Simulation summary

We ran r²SCAN on ordered Pd2Al1.5Ga1.5 in Pm (Pm configuration, 61% heteroatomic pairs) and found that its crystal density is 7.430 g/cc, its avg. NN distance r_NN is 2.527 angstrom, its a is 5.196 angstrom, its b is 8.435 angstrom, its unit-cell edge length c is 7.300 angstrom and its cell angle beta (conventional cell) is 90.00 deg.
When NiRu2Si2 in P3m1 is calculated with GGA-PBEsol, the crystal density is 7.425 g/cc, the avg. NN distance r_NN is 2.395 angstrom, the a is 3.577 angstrom, the unit-cell edge length c is 12.80 angstrom and the mean distance d_avg of the 8 nearest atoms from the Ru site is 2.472 angstrom.
We ran GGA-PBEsol on Mg5Sn2 in C2/m and found that its crystal density is 3.790 g/cc, its avg. NN distance r_NN is 3.093 angstrom, its a is 10.07 angstrom, its b is 4.377 angstrom, its unit-cell edge length c is 7.170 angstrom and its cell angle beta (conventional cell) is 95.67 deg.
We ran GGA-PBEsol on LiO6OsY2 in P2_1/c and found that its crystal density is 6.961 g/cc, its avg. NN distance r_NN is 2.029 angstrom, its a is 5.243 angstrom, its b is 5.681 angstrom, its unit-cell edge length c is 9.109 angstrom and its cell angle beta (conventional cell) is 124.1 deg.
We ran r²SCAN on ordered Ga0.625Al0.375P in R3m and found that its crystal density is 3.457 g/cc, its avg. NN distance r_NN is 2.362 angstrom, its a is 3.860 angstrom, its unit-cell edge length c is 75.63 angstrom and its mean distance d_avg of the 4 nearest atoms from the P site is 2.364 angstrom.
When CaF5Ti in Immm is calculated with r²SCAN (remark: not the ground state), the crystal density is 2.814 g/cc, the avg. NN distance r_NN is 1.993 angstrom, the a is 3.940 angstrom, the b is 6.638 angstrom, the unit-cell edge length c is 8.256 angstrom and the mean distance d_avg of the 6 nearest atoms from the Ti site is 1.965 angstrom.
When CdZnO2 in P3m1 is calculated with GGA-PBEsol, the crystal density is 6.244 g/cc, the avg. NN distance r_NN is 2.033 angstrom, the a is 3.383 angstrom, the unit-cell edge length c is 16.89 angstrom and the mean distance d_avg of the 4 nearest atoms from the O site is 2.090 angstrom.
When Zr4TiNbN6 in Amm2 is calculated with r²SCAN, the crystal density is 7.149 g/cc, the avg. NN distance r_NN is 2.228 angstrom, the a is 5.445 angstrom, the b is 3.111 angstrom, the unit-cell edge length c is 16.17 angstrom and the mean distance d_avg of the 6 nearest atoms from the Nb site is 2.220 angstrom.